DFT results

- AlN(10-10), with one F on each top Al and one H on each top N, etch step *AlF + *NH + HF(g) + HF(g) → *AlF-F + *NH-H + HF(g) (HF splitting its H-F bond over AlF and NH, with a second HF as the proton's relay), 0.93 nm² cell: r2SCAN+rVV10 length of the new Al-F bond in the product 1.75 Å, length of the new N-H bond in the product 1.04 Å
- bare α-Al2O3(0001), etch step *Al + *OH + HF(g) → *Al-F + H2O(g) (HF turning OH into H2O; once the site has reacted with 1 HF), 1.37 nm² cell: r2SCAN+rVV10 (remark: a surface atom is also pulled from its site) length of the new Al-F bond in the product 1.64 Å